Relaxed structures from a DFT study of Al(N(CH3)2)(MeCp) adsorbed on Al-terminated D023-ZrAl3(110)

They can include metastable forms and reference structures, such as a clean host or a free molecule. Learned potentials proposed many of the starting structures, and made any amorphous part.

A slab (Al111C8H13NZr30), relaxed in rev-vdW-DF2 with the first 80 atoms held:
163
Lattice="16.5987 0 0 -7.5872 14.7631 0 0 0 25" pbc="T T F"
Al 8.299 0 6
Al 15.389 0.738 6
Al 5.881 1.476 6
Al 12.971 2.215 6
Al 3.462 2.953 6
Al 10.552 3.691 6
Al 1.044 4.429 6
Al 8.134 5.167 6
Al -1.375 5.905 6
Al 5.715 6.643 6
Al -3.794 7.382 6
Al 3.296 8.12 6
Al 10.386 8.858 6
Al 0.878 9.596 6
Al 7.968 10.334 6
Al -1.541 11.072 6
Al 5.549 11.81 6
Al -3.959 12.549 6
Al 3.131 13.287 6
Al -6.378 14.025 6
Al 3.546 0.37 7.417
Zr 10.692 1.2 7.417
Zr 1.07 1.753 7.417
Al 8.216 2.583 7.417
Al -1.292 3.323 7.417
Zr 5.854 4.153 7.417
Zr 12.831 4.705 7.417
Al 3.379 5.535 7.417
Al 10.47 6.275 7.417
Zr 1.017 7.105 7.417
Zr 7.994 7.658 7.417
Al -1.458 8.488 7.417
Al 5.633 9.228 7.417
Zr -3.82 10.058 7.417
Zr 3.157 10.611 7.417
Al 10.303 11.441 7.417
Al 0.796 12.181 7.417
Zr 7.942 13.011 7.417
Zr -1.68 13.563 7.417
Al 5.466 14.393 7.417
Al 8.299 0 8.834
Al 15.389 0.738 8.834
Al 5.881 1.476 8.834
Al 12.971 2.215 8.834
Al 3.462 2.953 8.834
Al 10.552 3.691 8.834
Al 1.044 4.429 8.834
Al 8.134 5.167 8.834
Al -1.375 5.905 8.834
Al 5.715 6.643 8.834
Al -3.794 7.382 8.834
Al 3.296 8.12 8.834
Al 10.386 8.858 8.834
Al 0.878 9.596 8.834
Al 7.968 10.334 8.834
Al -1.541 11.072 8.834
Al 5.549 11.81 8.834
Al -3.959 12.549 8.834
Al 3.131 13.287 8.834
Al -6.378 14.025 8.834
Zr 3.488 0.276 10.25
Al 10.634 1.106 10.25
Al 1.127 1.846 10.25
Zr 8.273 2.676 10.25
Zr -1.349 3.229 10.25
Al 5.797 4.059 10.25
Al 12.889 4.799 10.25
Zr 3.436 5.629 10.25
Zr 10.413 6.182 10.25
Al 0.96 7.012 10.25
Al 8.051 7.752 10.25
Zr -1.401 8.582 10.25
Zr 5.576 9.134 10.25
Al -3.877 9.964 10.25
Al 3.214 10.704 10.25
Zr 10.36 11.534 10.25
Zr 0.738 12.087 10.25
Al 7.885 12.917 10.25
Al -1.623 13.657 10.25
Zr 5.523 14.487 10.25
Al 5.879 1.478 11.577
Al 3.457 2.95 11.582
Al 1.043 4.428 11.586
Al -1.373 5.907 11.583
Al -3.789 7.383 11.585
Al 10.393 8.857 11.582
Al 7.962 10.335 11.579
Al 5.539 11.811 11.59
Al 3.14 13.287 11.624
Al 0.715 14.754 11.555
Al 15.37 0.746 11.724
Al 12.986 2.202 11.723
Al 10.54 3.705 11.716
Al 8.156 5.152 11.717
Al 5.716 6.642 11.693
Al 3.312 8.11 11.702
Al 0.861 9.615 11.721
Al -1.524 11.065 11.724
Al -3.981 12.56 11.722
Al -6.367 14.016 11.722
Zr 10.67 1.2 13.045
Zr 5.845 4.135 13.04
Zr 8.023 7.663 13.037
Zr -1.686 13.581 13.048
Zr 1.068 1.766 13.052
Zr 12.842 4.715 13.054
Zr 1.023 7.12 13.055
Zr -3.82 10.053 13.055
Zr 3.169 10.6 13.103
Zr 7.926 12.993 13.06
Al 5.6 9.1 13.349
Al 0.764 12.166 13.323
Al 3.488 0.295 13.406
Al 8.263 2.692 13.4
Al -1.344 3.243 13.405
Al 3.428 5.619 13.408
Al 10.433 6.196 13.404
Al -1.419 8.566 13.391
Al 10.353 11.521 13.41
Al 5.467 14.426 13.4
Al 8.249 0.072 14.176
Al 5.861 1.489 14.225
Al 3.451 2.957 14.23
Al 1.04 4.44 14.235
Al -1.364 5.911 14.234
Al -3.789 7.384 14.237
Al 10.4 8.856 14.231
Al 7.985 10.319 14.229
Al 5.594 11.759 14.234
Al 3.044 13.405 14.393
Al 5.738 6.622 14.477
Al 15.358 0.739 14.558
Al 12.97 2.191 14.557
Al 10.549 3.696 14.557
Al 8.151 5.169 14.553
Al 3.295 8.086 14.621
Al 0.856 9.611 14.59
Al -1.511 11.078 14.56
Al -3.97 12.558 14.559
Al -6.375 14.023 14.556
Al 3.197 11.021 15.804
N 2.968 12.898 16.36
H 0.849 12.735 16.493
H 6.057 9.196 16.637
H 5.044 13.261 16.675
H 3.292 6.835 16.933
C 1.688 13.21 17.026
H 1.512 14.302 17.048
H 0.843 7.942 17.136
C 3.088 7.9 17.06
C 4.071 13.508 17.13
H 3.973 14.609 17.139
C 1.787 8.469 17.267
H 5.814 7.618 17.415
C 4.062 8.868 17.398
C 5.54 8.681 17.467
C 1.942 9.792 17.667
C 3.371 10.086 17.712
H 1.141 10.475 17.943
H 1.695 12.85 18.071
H 4.07 13.152 18.176
H 3.817 10.88 18.317
H 5.943 9.094 18.405

A slab (Al111C8H13NZr30), relaxed in rev-vdW-DF2 with the first 80 atoms held:
163
Lattice="16.5987 0 0 -7.5872 14.7631 0 0 0 25" pbc="T T F"
Al 8.299 0 6
Al 15.389 0.738 6
Al 5.881 1.476 6
Al 12.971 2.215 6
Al 3.462 2.953 6
Al 10.552 3.691 6
Al 1.044 4.429 6
Al 8.134 5.167 6
Al -1.375 5.905 6
Al 5.715 6.643 6
Al -3.794 7.382 6
Al 3.296 8.12 6
Al 10.386 8.858 6
Al 0.878 9.596 6
Al 7.968 10.334 6
Al -1.541 11.072 6
Al 5.549 11.81 6
Al -3.959 12.549 6
Al 3.131 13.287 6
Al -6.378 14.025 6
Al 3.546 0.37 7.417
Zr 10.692 1.2 7.417
Zr 1.07 1.753 7.417
Al 8.216 2.583 7.417
Al -1.292 3.323 7.417
Zr 5.854 4.153 7.417
Zr 12.831 4.705 7.417
Al 3.379 5.535 7.417
Al 10.47 6.275 7.417
Zr 1.017 7.105 7.417
Zr 7.994 7.658 7.417
Al -1.458 8.488 7.417
Al 5.633 9.228 7.417
Zr -3.82 10.058 7.417
Zr 3.157 10.611 7.417
Al 10.303 11.441 7.417
Al 0.796 12.181 7.417
Zr 7.942 13.011 7.417
Zr -1.68 13.563 7.417
Al 5.466 14.393 7.417
Al 8.299 0 8.834
Al 15.389 0.738 8.834
Al 5.881 1.476 8.834
Al 12.971 2.215 8.834
Al 3.462 2.953 8.834
Al 10.552 3.691 8.834
Al 1.044 4.429 8.834
Al 8.134 5.167 8.834
Al -1.375 5.905 8.834
Al 5.715 6.643 8.834
Al -3.794 7.382 8.834
Al 3.296 8.12 8.834
Al 10.386 8.858 8.834
Al 0.878 9.596 8.834
Al 7.968 10.334 8.834
Al -1.541 11.072 8.834
Al 5.549 11.81 8.834
Al -3.959 12.549 8.834
Al 3.131 13.287 8.834
Al -6.378 14.025 8.834
Zr 3.488 0.276 10.25
Al 10.634 1.106 10.25
Al 1.127 1.846 10.25
Zr 8.273 2.676 10.25
Zr -1.349 3.229 10.25
Al 5.797 4.059 10.25
Al 12.889 4.799 10.25
Zr 3.436 5.629 10.25
Zr 10.413 6.182 10.25
Al 0.96 7.012 10.25
Al 8.051 7.752 10.25
Zr -1.401 8.582 10.25
Zr 5.576 9.134 10.25
Al -3.877 9.964 10.25
Al 3.214 10.704 10.25
Zr 10.36 11.534 10.25
Zr 0.738 12.087 10.25
Al 7.885 12.917 10.25
Al -1.623 13.657 10.25
Zr 5.523 14.487 10.25
Al 5.882 1.477 11.585
Al 3.467 2.955 11.582
Al 1.044 4.428 11.577
Al -1.378 5.915 11.556
Al 12.796 7.381 11.625
Al 10.397 8.856 11.582
Al 7.974 10.334 11.583
Al 5.544 11.813 11.582
Al 3.124 13.285 11.585
Al 0.71 14.761 11.582
Al 15.366 0.754 11.716
Al 12.983 2.202 11.717
Al 10.538 3.704 11.723
Al 8.154 5.159 11.724
Al 5.704 6.653 11.721
Al 3.318 8.109 11.722
Al 0.861 9.605 11.723
Al -1.522 11.053 11.726
Al -3.973 12.559 11.702
Al -6.381 14.027 11.691
Zr 1.078 1.772 13.038
Zr 12.852 4.71 13.049
Zr 1.023 7.089 13.047
Zr 7.915 13.005 13.04
Zr 10.682 1.191 13.053
Zr 5.857 4.14 13.052
Zr 8.008 7.674 13.059
Zr -3.836 10.06 13.085
Zr 3.158 10.616 13.056
Zr -1.685 13.549 13.063
Al -1.428 8.506 13.31
Al 3.492 0.283 13.412
Al 8.269 2.663 13.405
Al -1.339 3.219 13.4
Al 3.436 5.611 13.408
Al 10.469 6.243 13.405
Al 5.584 9.149 13.412
Al 10.346 11.572 13.358
Al 0.757 12.104 13.382
Al 5.504 14.474 13.406
Al 5.882 1.468 14.233
Al 3.472 2.949 14.229
Al 1.061 4.419 14.225
Al -1.327 5.841 14.178
Al 10.34 8.91 14.218
Al 7.956 10.351 14.234
Al 5.537 11.812 14.232
Al 3.127 13.285 14.238
Al 0.703 14.759 14.231
Al -3.707 7.285 14.397
Al -6.408 14.054 14.475
Al 15.371 0.743 14.552
Al 12.973 2.213 14.557
Al 10.553 3.715 14.558
Al 8.164 5.166 14.557
Al 5.711 6.646 14.556
Al 3.307 8.111 14.559
Al 0.846 9.592 14.562
Al -1.516 11.05 14.574
Al -3.943 12.573 14.629
Al -3.89 9.683 15.804
N -3.62 7.81 16.364
H -1.504 8.018 16.483
H 10.911 7.413 16.7
H -1.11 13.37 16.75
H -6.03 12.045 16.946
H -4.032 13.855 16.888
H -2.127 6.42 16.999
C -2.327 7.508 17.009
H 12.007 6.079 17.143
C 11.893 7.177 17.143
C -3.919 12.782 17.06
C -4.982 11.856 17.173
C -2.713 12.155 17.527
C -4.45 10.617 17.635
C -1.387 12.829 17.67
C -3.028 10.838 17.866
H -0.589 12.107 17.895
H -2.332 7.836 18.064
H -5.05 9.834 18.104
H 11.902 7.527 18.191
H -2.333 10.121 18.3
H -1.417 13.571 18.486

A slab (Al111C8H13NZr30), relaxed in rev-vdW-DF2 with the first 80 atoms held:
163
Lattice="16.5987 0 0 -7.5872 14.7631 0 0 0 25" pbc="T T F"
Al 8.299 0 6
Al 15.389 0.738 6
Al 5.881 1.476 6
Al 12.971 2.215 6
Al 3.462 2.953 6
Al 10.552 3.691 6
Al 1.044 4.429 6
Al 8.134 5.167 6
Al -1.375 5.905 6
Al 5.715 6.643 6
Al -3.794 7.382 6
Al 3.296 8.12 6
Al 10.386 8.858 6
Al 0.878 9.596 6
Al 7.968 10.334 6
Al -1.541 11.072 6
Al 5.549 11.81 6
Al -3.959 12.549 6
Al 3.131 13.287 6
Al -6.378 14.025 6
Al 3.546 0.37 7.417
Zr 10.692 1.2 7.417
Zr 1.07 1.753 7.417
Al 8.216 2.583 7.417
Al -1.292 3.323 7.417
Zr 5.854 4.153 7.417
Zr 12.831 4.705 7.417
Al 3.379 5.535 7.417
Al 10.47 6.275 7.417
Zr 1.017 7.105 7.417
Zr 7.994 7.658 7.417
Al -1.458 8.488 7.417
Al 5.633 9.228 7.417
Zr -3.82 10.058 7.417
Zr 3.157 10.611 7.417
Al 10.303 11.441 7.417
Al 0.796 12.181 7.417
Zr 7.942 13.011 7.417
Zr -1.68 13.563 7.417
Al 5.466 14.393 7.417
Al 8.299 0 8.834
Al 15.389 0.738 8.834
Al 5.881 1.476 8.834
Al 12.971 2.215 8.834
Al 3.462 2.953 8.834
Al 10.552 3.691 8.834
Al 1.044 4.429 8.834
Al 8.134 5.167 8.834
Al -1.375 5.905 8.834
Al 5.715 6.643 8.834
Al -3.794 7.382 8.834
Al 3.296 8.12 8.834
Al 10.386 8.858 8.834
Al 0.878 9.596 8.834
Al 7.968 10.334 8.834
Al -1.541 11.072 8.834
Al 5.549 11.81 8.834
Al -3.959 12.549 8.834
Al 3.131 13.287 8.834
Al -6.378 14.025 8.834
Zr 3.488 0.276 10.25
Al 10.634 1.106 10.25
Al 1.127 1.846 10.25
Zr 8.273 2.676 10.25
Zr -1.349 3.229 10.25
Al 5.797 4.059 10.25
Al 12.889 4.799 10.25
Zr 3.436 5.629 10.25
Zr 10.413 6.182 10.25
Al 0.96 7.012 10.25
Al 8.051 7.752 10.25
Zr -1.401 8.582 10.25
Zr 5.576 9.134 10.25
Al -3.877 9.964 10.25
Al 3.214 10.704 10.25
Zr 10.36 11.534 10.25
Zr 0.738 12.087 10.25
Al 7.885 12.917 10.25
Al -1.623 13.657 10.25
Zr 5.523 14.487 10.25
Al 8.297 0.007 11.582
Al 5.879 1.478 11.582
Al 3.461 2.954 11.585
Al 1.046 4.429 11.585
Al -1.372 5.906 11.579
Al 12.801 7.382 11.566
Al 10.384 8.866 11.636
Al 7.97 10.327 11.569
Al 5.548 11.803 11.58
Al 3.127 13.29 11.581
Al 15.376 0.746 11.723
Al 12.991 2.2 11.723
Al 10.543 3.698 11.717
Al 8.16 5.156 11.731
Al 5.701 6.651 11.717
Al 3.302 8.112 11.719
Al 0.856 9.604 11.716
Al -1.532 11.066 11.716
Al -3.982 12.553 11.726
Al -6.362 14.012 11.728
Zr 12.852 4.708 13.045
Zr 7.998 7.679 13.033
Zr 3.138 10.629 13.029
Zr 10.689 1.193 13.052
Zr 1.084 1.766 13.055
Zr 5.866 4.152 13.059
Zr 1.013 7.106 13.053
Zr -3.827 10.035 13.058
Zr 7.925 12.991 13.059
Zr -1.684 13.579 13.052
Al 10.459 6.232 13.302
Al 5.517 9.1 13.323
Al 3.497 0.294 13.416
Al 8.273 2.65 13.377
Al -1.328 3.246 13.418
Al 3.46 5.679 13.393
Al -1.403 8.575 13.396
Al 10.325 11.444 13.416
Al 0.73 12.109 13.397
Al 5.509 14.467 13.425
Al 8.298 0 14.233
Al 5.886 1.49 14.231
Al 3.472 2.971 14.234
Al 1.063 4.441 14.233
Al -1.353 5.907 14.223
Al -3.74 7.368 14.201
Al 7.896 10.371 14.188
Al 5.506 11.789 14.235
Al 3.117 13.279 14.225
Al 10.458 8.785 14.437
Al 10.545 3.718 14.549
Al 0.844 9.622 14.543
Al -1.548 11.072 14.546
Al 15.384 0.743 14.554
Al 12.984 2.21 14.556
Al 8.195 5.156 14.575
Al -3.991 12.539 14.556
Al -6.37 14 14.556
Al 5.819 6.52 14.715
Al 3.225 8.202 14.727
Al 8.052 8.097 15.815
N 9.929 8.501 16.367
H 10.487 6.449 16.453
C 5.436 7.136 16.617
C 4.131 7.975 16.591
H 9.619 10.584 16.695
C 10.608 7.373 17.039
C 4.543 9.297 17.108
H 5.321 6.213 17.209
H 3.303 7.516 17.167
H 11.689 7.574 17.152
C 6.547 8.057 17.196
C 10.108 9.725 17.18
H 3.854 10.141 17.21
H 11.182 9.962 17.286
H 7.308 10.957 17.276
C 5.859 9.364 17.433
H 10.184 7.209 18.047
C 6.559 10.559 17.988
H 6.992 7.666 18.134
H 9.676 9.596 18.188
H 5.854 11.373 18.212
H 7.106 10.31 18.914

A slab (Al111C8H13NZr30), relaxed in rev-vdW-DF2 with the first 80 atoms held:
163
Lattice="16.5987 0 0 -7.5872 14.7631 0 0 0 25" pbc="T T F"
Al 8.299 0 6
Al 15.389 0.738 6
Al 5.881 1.476 6
Al 12.971 2.215 6
Al 3.462 2.953 6
Al 10.552 3.691 6
Al 1.044 4.429 6
Al 8.134 5.167 6
Al -1.375 5.905 6
Al 5.715 6.643 6
Al -3.794 7.382 6
Al 3.296 8.12 6
Al 10.386 8.858 6
Al 0.878 9.596 6
Al 7.968 10.334 6
Al -1.541 11.072 6
Al 5.549 11.81 6
Al -3.959 12.549 6
Al 3.131 13.287 6
Al -6.378 14.025 6
Al 3.546 0.37 7.417
Zr 10.692 1.2 7.417
Zr 1.07 1.753 7.417
Al 8.216 2.583 7.417
Al -1.292 3.323 7.417
Zr 5.854 4.153 7.417
Zr 12.831 4.705 7.417
Al 3.379 5.535 7.417
Al 10.47 6.275 7.417
Zr 1.017 7.105 7.417
Zr 7.994 7.658 7.417
Al -1.458 8.488 7.417
Al 5.633 9.228 7.417
Zr -3.82 10.058 7.417
Zr 3.157 10.611 7.417
Al 10.303 11.441 7.417
Al 0.796 12.181 7.417
Zr 7.942 13.011 7.417
Zr -1.68 13.563 7.417
Al 5.466 14.393 7.417
Al 8.299 0 8.834
Al 15.389 0.738 8.834
Al 5.881 1.476 8.834
Al 12.971 2.215 8.834
Al 3.462 2.953 8.834
Al 10.552 3.691 8.834
Al 1.044 4.429 8.834
Al 8.134 5.167 8.834
Al -1.375 5.905 8.834
Al 5.715 6.643 8.834
Al -3.794 7.382 8.834
Al 3.296 8.12 8.834
Al 10.386 8.858 8.834
Al 0.878 9.596 8.834
Al 7.968 10.334 8.834
Al -1.541 11.072 8.834
Al 5.549 11.81 8.834
Al -3.959 12.549 8.834
Al 3.131 13.287 8.834
Al -6.378 14.025 8.834
Zr 3.488 0.276 10.25
Al 10.634 1.106 10.25
Al 1.127 1.846 10.25
Zr 8.273 2.676 10.25
Zr -1.349 3.229 10.25
Al 5.797 4.059 10.25
Al 12.889 4.799 10.25
Zr 3.436 5.629 10.25
Zr 10.413 6.182 10.25
Al 0.96 7.012 10.25
Al 8.051 7.752 10.25
Zr -1.401 8.582 10.25
Zr 5.576 9.134 10.25
Al -3.877 9.964 10.25
Al 3.214 10.704 10.25
Zr 10.36 11.534 10.25
Zr 0.738 12.087 10.25
Al 7.885 12.917 10.25
Al -1.623 13.657 10.25
Zr 5.523 14.487 10.25
Al 5.872 1.475 11.565
Al 3.463 2.965 11.599
Al 1.053 4.426 11.596
Al -1.367 5.904 11.587
Al -3.796 7.383 11.581
Al 10.384 8.863 11.583
Al 7.969 10.336 11.584
Al 5.549 11.809 11.586
Al 3.128 13.279 11.58
Al 0.709 14.761 11.578
Al 15.38 0.75 11.713
Al 12.962 2.214 11.686
Al 10.526 3.706 11.716
Al 8.149 5.162 11.716
Al 5.697 6.655 11.722
Al 3.312 8.106 11.723
Al 0.864 9.602 11.72
Al -1.522 11.057 11.721
Al -3.975 12.556 11.72
Al -6.353 14.018 11.737
Zr 10.664 1.183 13.034
Zr 5.856 4.137 13.04
Zr 12.828 4.728 13.041
Zr -1.665 13.563 13.046
Zr 1.093 1.782 13.095
Zr 1.009 7.085 13.057
Zr 7.999 7.673 13.051
Zr -3.824 10.047 13.052
Zr 3.165 10.614 13.052
Zr 7.94 13.018 13.067
Al 3.535 0.301 13.328
Al 8.27 2.669 13.405
Al -1.379 3.215 13.37
Al 3.413 5.568 13.359
Al 10.417 6.204 13.404
Al -1.411 8.562 13.411
Al 5.584 9.144 13.404
Al 10.352 11.506 13.363
Al 0.75 12.093 13.407
Al 5.491 14.465 13.402
Al 5.912 1.47 14.194
Al -1.385 5.904 14.235
Al -3.798 7.386 14.232
Al 10.386 8.861 14.234
Al 7.968 10.345 14.234
Al 5.549 11.809 14.238
Al 3.122 13.279 14.229
Al 0.711 14.758 14.227
Al 3.516 2.941 14.331
Al 1.01 4.441 14.283
Al 12.907 2.221 14.459
Al 10.533 3.706 14.547
Al -6.348 13.985 14.55
Al 8.132 5.167 14.554
Al 5.692 6.637 14.555
Al 3.311 8.09 14.555
Al 0.872 9.592 14.556
Al -1.531 11.063 14.556
Al -3.975 12.562 14.551
Al 15.298 0.696 14.662
Al 0.907 1.827 15.826
H 14.935 3.155 16.55
N 15.775 1.198 16.572
H 4.665 3.926 16.554
H 2.533 5.566 16.677
H 3.841 0.304 16.799
C 3.646 3.618 16.788
C 2.526 4.504 16.917
H 8.859 14.003 17.067
H 5.203 1.387 17.18
C 14.955 2.258 17.189
H 13.913 1.917 17.336
C 3.277 2.343 17.256
C 4.159 1.152 17.432
C 1.452 3.783 17.428
C 15.815 0.037 17.485
C 1.88 2.399 17.606
H 7.213 14.387 17.632
H 0.477 4.188 17.694
H -1.24 2.536 18.18
H 1.43 1.712 18.329
H 16.214 0.325 18.475
H 4.135 0.801 18.477
